| crystal | symmetry | method | result |
|---|---|---|---|
| K2CoO3 | Cmcm | r²SCAN | largest atomic moment 2.75 μB; magnetisation 0.00 T; lead of parallel spins over the best other order -389.7 meV per magnetic atom |
| monoclinic KSiBO4 | C2, No. 5 | HSE06 | calculated least direct gap 6.98 eV |
| tetragonal ZrCa2GeN4 | I-4, No. 82 | HSE06 | calculated least direct gap 4.32 eV |
| orthorhombic SnMn2Se2S2 | Cmmm, No. 65 | r²SCAN | formation energy -0.8 eV per atom |